compound; symmetry; method; average volume per atom [Å3/atom]
Sm2Fe17B3; R-3m; GGA-PBE; 13